With r²SCAN+rVV10, from the elastic constants, we obtain for tetragonal As1 Cu1 Ga2 Te2 in I-4m2 a polycrystalline longitudinal sound velocity of 4.28 km s⁻¹, a shear-wave speed in the polycrystal of 2.37 km s⁻¹ and a Debye temperature θ_D calculated from elastic constants of 266 K.

With hybrid DFT (HSE06), we obtain for orthorhombic Cl1 F1 Sn1 in Pnma a calculated lowest direct bandgap of 4.22 eV.

With DFT (r2SCAN), we obtain for an orthorhombic As3 Ti5(021) slab in Pnma an electron work function of 3.96 eV.

With Boltzmann equation in r²SCAN, we obtain for monoclinic Ga1 La1 Te2 in P21/m a mean relative phonon linewidth at room temperature (BTE, r2SCAN) of 11.53 %.